First-principles data

- amorphous SiO2 with 4.1 OH per nm², reaction O-H* + O-AlMeCl* → (O)2AlCl* + CH4 (later ligand exchange; following O-H* + AlMe2Cl → O-AlMeCl* + CH4; the grafted Al is bonded to one O and one OH of the surface), 1.45 nm² cell: r²SCAN+rVV10 (remark: one patch of a glass that a learned potential made) H-C distance at the transition state (a bond that the reaction forms) 1.52 Å, O-H distance at the transition state (a bond that the reaction breaks) 1.18 Å, Al-C distance at the transition state (a bond that the reaction breaks) 2.04 Å, lower bound on the transition state's imaginary frequency 1081 cm-1